First-principles data

Calculations on Si on Al's site next to interstitial N in wurtzite AlN (space group P63mc) (charge +1, spin 1/2, about Cs symmetry, nucleus: Al with 5 N at 1.85 to 2.20 Å, 2.2 Å from the atom with the most spin, mean of 2 alike) with DD-PBE0 on HSE06 geometries (remark: the isotropic part lacks core polarization) yield a ²⁷Al isotropic hyperfine coupling constant of 11.3 MHz and an axial part b of the aluminum-27 hyperfine interaction (A∥ = A_iso + 2b) of 2.86 MHz.

Calculations on a P-stacked heterobilayer of GaSe-structured AlSe over ZrS2 with the AbC BccB stacking sequence (stacking written from the bottom layer up, anion sites capitalized, lattice mismatch fully accommodated by strain) with rev-vdW-DF2 (remark: not checked against measurements; sensitive to the choice of valence shells) yield an energy relative to AbC AbbA stacking of 16.66 meV per unit cell and a vertical separation between the closest atomic planes of neighboring layers of 3.162 angstrom.

Calculations on a substitutional H on an O site in amorphous indium tin oxide (In/Sn = 1/1) with DFT (r2SCAN) (remark: a learned potential made the glass; not checked against measurements; the RPA puts such levels lower in energy; some of its traps are shallow in r2SCAN, and may ionise in a larger cell; leaves out sites that trap nothing; at some sites another trap is over 1 eV lower) yield a SD of the (+1/-1) CTL over sites of 0.43 eV and a spread (1σ) of the +1/-1 defect transition level over sites, once any downhill hop has occurred in each charge state of 0.38 eV.

Calculations on *Ti(CH3)Cl3 decomposition to *TiCl3 + *CH3 over the Al-terminated (110) facet of Al3Ti already covered by 10.7 C adatoms per nm² (A = 1.4 nm²) with rev-vdW-DF2 (remark: the layer has a lower arrangement that the search missed; the surface itself rearranges; counts from the reactant's rearranged layer; the top may be too high, as its layer is in a higher form than the reactant's; may include a further rebuilding of the surface) yield a stretched Ti-C bond length in the TS geometry (bond breaking) of 3.43 angstrom, a ν‡ (magnitude of the imaginary frequency, fixed slab) of 99 1/cm and a zero-point energy correction to the forward activation energy of -0.03 eV.

Calculations on interstitial O near the interface of SiO2 on 4H-SiC(1-100) (0.0 Å into the 4H-SiC from interface 2, bonded to 2 Si at charge +1, bonded to 2 Si at charge -2) with TASK (remark: one site in one model; one charge is only metastable; the defect moves or rebonds away from this site; the same calculation in HSE06 missed its lab check) yield a trap energy ET − EV for the +1/0 transition, with EV of 4H-SiC of -0.20 eV.

With ωB97X-D3(BJ), we obtain for the gas-phase silylation MoH2(EtCp)2 + SiH4 → MoH(EtCp)2(SiH3) + H2 a ΔSr(T = 298 K, P = 1 bar) of -37.8 J/(mol K) and a ZPE contribution to the enthalpy of reaction of -6.9 kJ/mol.

With r²SCAN+rVV10 on rescaled r²SCAN geometries, we obtain for B at a vacancy trap on the C sublattice of AlV2C (space group P63/mmc, #194) (B neighboring 6 V, incl. C vacancy formation, μ_B from B2H6 with H2 as product, μ_C from pure C) (remark: not checked against measurements) a dissolution energy neglecting zero-point vibrations of 0.82 eV and an energy of dissolution (r2SCAN ZPVE included) of 0.51 eV.

Calculations on the reactant complex of the gas-phase protolysis WH(CH3O)Cp2 + CH3OH → W(CH3O)2Cp2 + H2 (total electron spin 0) with ωB97X-D3(BJ) yield a S − S(separated reactants) at 298 K and 1 bar of -146.7 J/(mol K) and a sum of Hirshfeld charges on the atoms of the first reactant of 0.11 e.

With r²SCAN+rVV10, we obtain for a Ge dangling bond (backed by three O) near the interface of GeO2 on Ge(110) (2.0 Å into the amorphous GeO2 from interface 2, total charge 0, reaction: Ge• + H2 → Ge-H + H) (remark: one path at one site in one model; an end point may not be fully relaxed; the end is hardly a minimum; not checked against measurements) an activation energy of the reverse reaction of 0.03 eV and a reaction energy, ΔE of 1.19 eV.

With r²SCAN-D4/SMD//B3LYP-D4, we obtain for the aqueous cleavage of the Si-Si bond of Si(OH)3-SiH2PH2 (a cluster model of phosphorus-doped silicon) by HF2⁻ (3 further explicit waters, etchant at 1 mol/L, associative path) (remark: this method missed its lab check) a G(reactant complex) − G(separated reactants) at 25 °C of 4.3 kJ/mol, a first transition-state free energy with respect to infinitely separated reactants (silicon–fluorine bond formation and hydrogen transfer, 25 °C) of 41.2 kJ/mol, a Gibbs free energy of the first intermediate (adduct) relative to the separated reactants at 25 °C of 27.6 kJ/mol, a G(TS2) − G(separated reactants) for the Si–Si bond-breaking step at 25 °C of 51.2 kJ/mol, a G(INT2) − G(separated reactants) at 25 °C (bond broken, new group on the center) of 17.9 kJ/mol and a Gibbs free energy change from the separated reactants to the product complex at 25 °C of -112.3 kJ/mol.

Calculations on an O atom (bonded to 1 Al at 1.76 Å and 2 Zr at 2.04 to 2.24 Å; 2.0 Å from the defect's centre; 0.6 Å into the amorphous Al2O3 from the interface) at an O vacancy (charge +2; 2.0 Å into the amorphous Al2O3 from the interface) in a stack of amorphous ZrO2 film on amorphous Al2O3 with r²SCAN ΔSCF on HSE06 geometries (remark: atoms' shifts narrowly missed their lab check; one small model of the interface; includes a wider rearrangement of the stack; includes this model's interface dipole) yield an O 1s core-electron binding energy shift (ΔCEBE), zeroed at the interior average of the amorphous ZrO2 film without the defect of 0.51 eV.

Calculations on Au_In in InP (charge +1, spin 3/2, about Td symmetry, nucleus: In with 4 P at 2.56 Å, 7.22 Å from the atom with the most spin, mean of 12 alike) with r²SCAN on HSE06 geometries (remark: the ground state is unsure; the isotropic part lacks core polarization; in a test radical the isotropic part was over 25% off the all-electron value) yield a Fermi contact hyperfine parameter a of ¹¹⁵In of -6.00 MHz and a b(¹¹⁵In) (A∥ = a + 2b) of -0.16 MHz.